DFT results

Formula  Space group  Case  Functional  Result
Ag2HgSiTe2Se2  C2  interstitial H  the study of a defect (r2SCAN+rVV10, against HSE06's band edges)  ΔEf of the defect at midgap under optimal growth conditions for its formation 1.34 eV
As2Te2S  R-3m  Li interstitial  the study of a defect (r2SCAN+rVV10, against HSE06's band edges)  ΔEf of the defect at midgap under optimal growth conditions for its formation 1.07 eV; interstitial E_f at EF = Eg/2 (elemental chemical potential) -1.16 eV
Ag2CdSiTeSe3  Cm  interstitial Ni  the study of a defect (r2SCAN+rVV10, against HSE06's band edges)  ΔEf of the defect at midgap under optimal growth conditions for its formation 1.44 eV; interstitial E_f at EF = Eg/2 (elemental chemical potential) 0.99 eV
PaLi3S4  P2/c  Th at the Pa position  the study of a defect (r2SCAN, against HSE06's band edges, with one trapped carrier's self-interaction removed)  ΔEf of the defect at midgap under optimal growth conditions for its formation 0.53 eV
monoclinic ZrO2  P21/c  Ti at the Zr position  the study of a defect (r2SCAN, against HSE06's band edges)  ΔEf of the defect at midgap under optimal growth conditions for its formation 0.60 eV
Mg(ClO4)2·2H2O  C2/m  S at the Cl position  the study of a defect (r2SCAN+rVV10, against HSE06's band edges)  ΔEf of the defect at midgap under optimal growth conditions for its formation -0.57 eV
Ag2ZnC2O6  R-3  P at the O position  the study of a defect (r2SCAN, against HSE06's band edges)  ΔEf of the defect at midgap under optimal growth conditions for its formation 8.69 eV
chalcopyrite SnCdSb2  -  Fe interstitial  the study of a defect (r2SCAN+rVV10, against HSE06's band edges)  ΔEf of the defect at midgap under optimal growth conditions for its formation 1.87 eV; interstitial E_f at EF = Eg/2 (elemental chemical potential) 1.87 eV
zinc-blende CdTe  F-43m  interstitial F  the study of a defect (r2SCAN, against HSE06's band edges)  ΔEf of the defect at midgap under optimal growth conditions for its formation 0.72 eV; interstitial E_f at EF = Eg/2 (elemental chemical potential) -2.46 eV
GeSe2  Fdd2  Bi at the Ge position  the study of a defect (r2SCAN+rVV10, against HSE06's band edges, with one trapped carrier's self-interaction removed)  ΔEf of the defect at midgap under optimal growth conditions for its formation 0.91 eV
Sn2Be2AsP3  C2  S interstitial  the study of a defect (r2SCAN, against HSE06's band edges)  ΔEf of the defect at midgap under optimal growth conditions for its formation 3.58 eV; interstitial E_f at EF = Eg/2 (elemental chemical potential) 1.84 eV
ZnO  -  F interstitial  the study of a defect (r2SCAN, against HSE06's band edges, with one trapped carrier's self-interaction removed)  ΔEf of the defect at midgap under optimal growth conditions for its formation 2.63 eV; interstitial E_f at EF = Eg/2 (elemental chemical potential) -0.17 eV
ordered Cd0.875Zn0.125Te  F-43m  As at the Te position  the study of a defect (r2SCAN+rVV10, against HSE06's band edges)  ΔEf of the defect at midgap under optimal growth conditions for its formation 0.47 eV
ordered Ga0.25Al0.75N  Pm  Zn at the Ga position  the study of a defect (r2SCAN, against HSE06's band edges, with one trapped carrier's self-interaction removed)  ΔEf of the defect at midgap under optimal growth conditions for its formation 1.26 eV
Ag2Ga2SeS3  C2  V on Ga's site  the study of a defect (r2SCAN, against HSE06's band edges)  ΔEf of the defect at midgap under optimal growth conditions for its formation 0.63 eV; formation energy of the defect on its preferred site (Fermi level at midgap, most favourable chemical potentials) 0.63 eV
In7Te10  R32  P at the Te position  the study of a defect (r2SCAN+rVV10, against HSE06's band edges)  ΔEf of the defect at midgap under optimal growth conditions for its formation 1.13 eV
Cu2HgSiTe3S  Cm  interstitial F  the study of a defect (r2SCAN+rVV10, against HSE06's band edges)  ΔEf of the defect at midgap under optimal growth conditions for its formation 1.35 eV; interstitial E_f at EF = Eg/2 (elemental chemical potential) -2.83 eV
PtSiSb  Pbca  H interstitial  the study of a defect (r2SCAN+rVV10, against HSE06's band edges)  ΔEf of the defect at midgap under optimal growth conditions for its formation 1.66 eV
Ti2Zr3Pb5O15  Cm  Mn at the Ti position  the study of a defect (r2SCAN, against HSE06's band edges)  ΔEf of the defect at midgap under optimal growth conditions for its formation 0.22 eV
Sb2SiTe4  R-3m  Cu interstitial  the study of a defect (r2SCAN+rVV10, against HSE06's band edges)  ΔEf of the defect at midgap under optimal growth conditions for its formation 0.81 eV; interstitial E_f at EF = Eg/2 (elemental chemical potential) 0.71 eV
Ti2Sn3O10  Cmm2  Mg on Sn's site  the study of a defect (r2SCAN, against HSE06's band edges, with one trapped carrier's self-interaction removed)  ΔEf of the defect at midgap under optimal growth conditions for its formation 1.02 eV
Ga5Lu3O12 garnet  -  Mg interstitial  the study of a defect (r2SCAN, against HSE06's band edges, with one trapped carrier's self-interaction removed)  ΔEf of the defect at midgap under optimal growth conditions for its formation 1.99 eV; interstitial E_f at EF = Eg/2 (elemental chemical potential) -0.44 eV
ordered Hf0.5Ti0.5O2  P-1  Cu interstitial  the study of a defect (r2SCAN, against HSE06's band edges)  ΔEf of the defect at midgap under optimal growth conditions for its formation 1.80 eV; interstitial E_f at EF = Eg/2 (elemental chemical potential) 1.80 eV
Zr3O3N2  Cmcm  Mg at the Zr position  the study of a defect (r2SCAN, against HSE06's band edges, with one trapped carrier's self-interaction removed)  ΔEf of the defect at midgap under optimal growth conditions for its formation 2.56 eV
SnGe2O6  C2/c  Li interstitial  the study of a defect (r2SCAN, against HSE06's band edges)  ΔEf of the defect at midgap under optimal growth conditions for its formation -1.83 eV; interstitial E_f at EF = Eg/2 (elemental chemical potential) -4.13 eV
RhSbTe  P213  interstitial H  the study of a defect (r2SCAN+rVV10, against HSE06's band edges)  ΔEf of the defect at midgap under optimal growth conditions for its formation 1.14 eV
Hg3CdTe4  P-43m  interstitial S  the study of a defect (r2SCAN+rVV10, against HSE06's band edges)  ΔEf of the defect at midgap under optimal growth conditions for its formation 1.63 eV; interstitial E_f at EF = Eg/2 (elemental chemical potential) 1.09 eV
calciotantite (Ta4CaO11)  -  Ag at the Ca position  the study of a defect (r2SCAN, against HSE06's band edges)  ΔEf of the defect at midgap under optimal growth conditions for its formation 0.37 eV
monoclinic GeP  -  Cu interstitial  the study of a defect (r2SCAN+rVV10, against HSE06's band edges)  ΔEf of the defect at midgap under optimal growth conditions for its formation 1.52 eV; interstitial E_f at EF = Eg/2 (elemental chemical potential) 0.81 eV
PbS  Pnma  Cl at the S position  the study of a defect (r2SCAN+rVV10, against HSE06's band edges)  ΔEf of the defect at midgap under optimal growth conditions for its formation -0.18 eV
zinc-blende GaAs  F-43m  Ge on As's site  the study of a defect (r2SCAN, against HSE06's band edges)  ΔEf of the defect at midgap under optimal growth conditions for its formation 0.13 eV
ordered Hf0.75Zr0.25O2  P-1  Mg interstitial  the study of a defect (r2SCAN, against HSE06's band edges, with one trapped carrier's self-interaction removed)  ΔEf of the defect at midgap under optimal growth conditions for its formation 0.07 eV; interstitial E_f at EF = Eg/2 (elemental chemical potential) -0.46 eV